Computed values

a-HfO2 with a surface OH coverage of 6.7 per nm², reaction O-H* + Hf(OtBu)4 → O-Hf(OtBu)3* + tBuOH (Hf(OtBu)4 = tetrakis(tert-butoxo)hafnium) at a full inhibitor layer of bis(dimethylamino)dimethylsilane (bound by SiMe2(NMe2)2 + H* → SiC4H12N* + C2H7N; 1.7 per nm²), 1.19 nm² cell / ωB97M-V//r2SCAN+rVV10 (remark: not checked against measurements; a higher saddle may lie on the way; a surface atom is drawn up, over an unknown barrier; an unconfirmed saddle; one patch of a glass that a learned potential made) / energy of the transition state with respect to the separated reactants: 0.41 eV / ΔETS = ETS(with inhibitor) − ETS(without inhibitor), best site on each surface: 2.54 eV
pristine TiN(100), reaction [C6H6N]* + Ru(tmm)(CO)3 → [C6H6N]Ru(tmm)(CO)2* + CO (Ru(tmm)(CO)3 = tricarbonyl(trimethylenemethane)ruthenium) at a full inhibitor layer of aniline (bound by aniline → C6H6N* + ½ H2; 4.5 per nm²), 1.78 nm² cell / r2SCAN+rVV10 (remark: not checked against measurements; from a constrained structure, not a true saddle) / energy of the transition state with respect to the separated reactants: 5.30 eV
amorphous SiBCN with 8% H (modelled as Si28B24N54C8H10), reaction B-N + HF → B-F + H-N of one molecule with one B-N bond, at one 1.46 Å bond picked as typical, with the attacked B bonded to 3 N, and the leaving N to 1 B and 2 Si at angles of 81° and 83° to the bond / rev-vdW-DF2 on r2SCAN+rVV10 geometries (remark: barely checked against measurements; the glass is a bond-switching model; this glass's gap and easiest reactions may be those of defects; probably about 0.2 eV too low, to judge by coupled cluster on molecules; the highest of 2 saddles; a higher saddle may lie on the way) / TS energy (relative to the isolated molecule and bare glass): 0.83 eV
a-SiO2 with a surface OH coverage of 4.1 per nm², reaction [C4H12NSi]* + Ru(acac)2(CO)2 → [C4H12NSi]Ru(acac)2(CO)* + CO (Ru(acac)2(CO)2 = bis(acetylacetonato)dicarbonylruthenium) at a full inhibitor layer of bis(dimethylamino)dimethylsilane (bound by SiMe2(NMe2)2 + H* → SiC4H12N* + C2H7N; 2.1 per nm²), less one molecule per cell,, 1.45 nm² cell / ωB97M-V//r2SCAN+rVV10 (remark: not checked against measurements; one patch of a glass that a learned potential made; the reference layer relaxed to a lower form; the slab has a lower form) / energy of the transition state with respect to the separated reactants: 0.85 eV / ETS − EIS, with the adsorbed state as initial state (IS): 2.17 eV / ΔE, separated reactants → adsorbed products: -0.21 eV / ΔE, separated reactants → separated products: -0.21 eV
a-Al2O3 with a surface OH coverage of 7.2 per nm², reaction O-H* + Mo(MeCp)(CO)2(NO) → O-Mo(CO)2(NO)* + MeCpH (Mo(MeCp)(CO)2(NO) = dicarbonyl(methylcyclopentadienyl)(nitrosyl)molybdenum) at a full inhibitor layer of (dimethylamino)trimethylsilane (bound by SiMe3(NMe2) + H* → SiC3H9* + C2H7N; 2.7 per nm²), 1.11 nm² cell / ωB97M-V//r2SCAN+rVV10 (remark: not checked against measurements; from a constrained structure, not a true saddle; one patch of a glass that a learned potential made; the slab has a lower form) / energy of the transition state with respect to the separated reactants: 1.73 eV / ETS − EIS, with the adsorbed state as initial state (IS): 2.59 eV / ΔETS = ETS(with inhibitor) − ETS(without inhibitor), best site on each surface: 1.12 eV
clean (0001) facet of Ru, reaction Ru(EtCp)2 → C14H17Ru* + H* (by C-H scission; Ru(EtCp)2 = bis(ethylcyclopentadienyl)ruthenium) at a full inhibitor layer of methoxytrimethylsilane (bound by SiMe3(OMe) → SiC4H11O* + ½ H2; 2.5 per nm²), 1.57 nm² cell / optB88-vdW//r2SCAN+rVV10 (remark: not checked against measurements; an unconfirmed saddle) / energy of the transition state with respect to the separated reactants: 0.69 eV / ETS − EIS, with the adsorbed state as initial state (IS): 1.55 eV / ΔETS = ETS(with inhibitor) − ETS(without inhibitor), best site on each surface: 2.37 eV
clean (111) facet of Cu, reaction Hf(NMe2)4 → C8H23HfN4* + H* (by C-H scission; Hf(NMe2)4 = tetrakis(dimethylamido)hafnium) at a full inhibitor layer of iodoethane (bound by EtI → C2H5* + I*; 2.7 per nm²), 1.48 nm² cell / rev-vdW-DF2//r2SCAN+rVV10 (remark: not checked against measurements; the inhibitors move aside, over an unknown barrier) / energy of the transition state with respect to the separated reactants: 0.28 eV / ETS − EIS, with the adsorbed state as initial state (IS): 0.91 eV
amorphous Si3N4 with surface densities of 4.3 NH2 and 4.3 NH per nm², reaction [C2H3O2]* + RuCpEt(CO)2 → [C2H3O2]Ru(C5H5)Et(CO)* + CO (RuCpEt(CO)2 = dicarbonyl(cyclopentadienyl)(ethyl)ruthenium) at a full inhibitor layer of acetic acid (bound by AcOH + NH2* → C2H3O2* + NH3; 4.3 per nm²), 1.16 nm² cell / optB88-vdW//r2SCAN+rVV10 (remark: not checked against measurements; from a constrained structure, not a true saddle; its edge-sharing tetrahedra may be unusually reactive; one patch of a glass that a learned potential made; the slab has a lower form) / energy of the transition state with respect to the separated reactants: 1.14 eV / ETS − EIS, with the adsorbed state as initial state (IS): 2.18 eV
bare W(110), reaction HfCp(NMe2)3 → Hf(C5H5)(NMe2)2* + NMe2* (HfCp(NMe2)3 = (cyclopentadienyl)tris(dimethylamido)hafnium) at a full inhibitor layer of butyl(dimethylamino)dimethylsilane (bound by SiMe2(nBu)(NMe2) → SiC8H20N* + ½ H2; 2.0 per nm²), less one molecule per cell,, 1.48 nm² cell / optB88-vdW//r2SCAN+rVV10 (remark: not checked against measurements; from a constrained structure, not a true saddle; the top may be a constrained point on the way into the layer) / energy of the transition state with respect to the separated reactants: 0.01 eV / ETS − EIS, with the adsorbed state as initial state (IS): 1.18 eV / ΔETS = ETS(with inhibitor) − ETS(without inhibitor), best site on each surface: 2.24 eV
amorphous MoO3 surface bearing 4.1 OH groups per square nanometer, a model of the native oxide on Mo metal, reaction Hf(NMe2)4 → Hf(NMe2)3* + NMe2* (Hf(NMe2)4 = tetrakis(dimethylamido)hafnium) at a full inhibitor layer of (dimethylamino)trimethylsilane (bound by SiMe3(NMe2) + H* → SiC3H9* + C2H7N; 2.7 per nm²), 1.46 nm² cell / r2SCAN+rVV10 (remark: not checked against measurements; a surface atom is drawn up, over an unknown barrier; from a constrained structure, not a true saddle; one patch of a glass that a learned potential made) / energy of the transition state with respect to the separated reactants: -0.20 eV / ETS − EIS, with the adsorbed state as initial state (IS): 0.60 eV / ΔETS = ETS(with inhibitor) − ETS(without inhibitor), best site on each surface: 1.06 eV
TiO2 (amorphous), reaction Ti-O + H2 → Ti-H + H-O of one molecule with one Ti-O bond, at one 1.92 Å bond picked as typical, with the attacked Ti bonded to 6 O, and the leaving O to 3 Ti at angles of 102° and 160° to the bond / rev-vdW-DF2 on r2SCAN+rVV10 geometries (remark: barely checked against measurements; a learned potential made the glass; probably about 0.2 eV too low, to judge by coupled cluster on molecules; the search is unsure in glasses with a metal; reducing the cations instead may be far more favourable; the attacked bond doesn't fully break) / TS energy (relative to the isolated molecule and bare glass): 2.17 eV / Ea (from the molecule's lowest state next to the bond): 1.79 eV
Ta2O5 (amorphous), reaction Ta-O + NH3 → Ta-NH2 + H-O of one molecule with one Ta-O bond, at one 2.13 Å bond picked as typical, with the attacked Ta bonded to 6 O, and the leaving O to 3 Ta at angles of 98° and 147° to the bond / rev-vdW-DF2 on r2SCAN+rVV10 geometries (remark: barely checked against measurements; a learned potential made the glass; probably about 0.2 eV too low, to judge by coupled cluster on molecules; the search is unsure in glasses with a metal; the attacked bond doesn't fully break) / TS energy (relative to the isolated molecule and bare glass): 1.74 eV / Ea (from the molecule's lowest state next to the bond): 1.38 eV
amorphous Si2N2O surface terminated with 1.7 NH2, 3.4 OH and 3.4 NH groups per nm², reaction N-H* + RuO4 → N-RuO3(OH)*, 1.18 nm² cell / r2SCAN+rVV10 (remark: this method missed its lab check on barriers; its edge-sharing tetrahedra may be unusually reactive; one patch of a glass that a learned potential made; the slab has a lower form) / energy of the transition state with respect to the separated reactants: 0.78 eV
clean (110) facet of Mo, reaction MoO2Cl2 → MoO2Cl2* (between the inhibitors) at a full inhibitor layer of C6H6 (bound by C6H6 → C6H5* + ½ H2; 2.6 per nm²), 1.54 nm² cell / rev-vdW-DF2//r2SCAN+rVV10 (remark: not checked against measurements; the inhibitors move aside, over an unknown barrier; the top may be a constrained point on the way into the layer) / energy of the transition state with respect to the separated reactants: -0.67 eV / ETS − EIS, with the adsorbed state as initial state (IS): 0.67 eV